Formula  Symmetry  measured  Functional  Remark  Total (electronic + ionic) dielectric constant
Al5InP2As3Sb  P1  -  DFT-PBE  doubtful  12.3
AlGaO3  R3c  -  DFT-PBEsol  -  12.6
ordered Sc0.5Al0.5N  C2/m  -  DFT-PBE  -  50.8
Zn2CdHgS4  P-42m  -  DFT-PBE  doubtful  12.9
SnGe2O6  C2  -  DFT-PBEsol  -  7.1
rock-salt rubidium hydride  -  -  DFT-PBEsol  -  8.4
Sc2TaNbO8  P2  -  DFT-PBE  -  26.7
Li4SO  P4/mmm  -  DFT-PBE  -  13.4
fluorite CdF2  Fm-3m  static permittivity 8.33 (300 K, 100 kHz to 10 MHz)  DFT-PBE  -  9.8
GaSc3O6  R3  -  DFT-PBEsol  -  19.4
Na3Cl2Br  C2/m  -  DFT-PBEsol  -  6.4
Sc3YAl2N6  C2  -  DFT-PBE  -  45.0
sodium yttrium sulfide  R-3m  -  DFT-PBEsol  -  13.2
SiGe2N4  P21/m  -  DFT-PBEsol  -  9.4
rock-salt cesium hydride  Fm-3m  -  DFT-PBEsol  -  9.7
alumina  R3m  Al2O3 (phase not stated): static permittivity 9  DFT-PBEsol  -  12.6
lithium bismuthide  Immm  -  DFT-PBEsol  doubtful  24.5
Na3Y3Se5S  Cm  -  DFT-PBEsol  -  14.0
O3-sodium cobalt oxide  -  -  DFT-PBEsol  doubtful  11.0
Al3InB2N6  P1  -  DFT-PBEsol  -  10.5
Mg3NP  Pnma  -  DFT-PBE  -  27.8
zinc-blende aluminum arsenide  -  static permittivity 10 (zincblende)  DFT-PBE  -  11.6
HfTiSi2O8  I-4m2  -  DFT-PBE  -  18.7
In3Al2GaN6  P31m  -  DFT (LDA)  doubtful  11.1